Simulation summary

When TaNb2N5 (Cmc21) is calculated with r2SCAN (remark: doubtful: it includes the strain energy of another functional's geometry), the energy of mixing from Ta3N5 and Nb3N5 in the Cmcm structure is 2.204 meV/atom.